When aqueous [Ru(C2H8N2)3]³⁺ (octahedral, doublet, ligand bound by 6 amine N; ligand, in any protonation state: ethylenediamine) is calculated with B3LYP-D4/C-PCM with no outer waters, the bond distance d(N–H) for the H with the most positive atomic charge is 1.026 Å, the zero-point energy correction is 925.8 kJ mol⁻¹ and the ligancy of Ru is 6.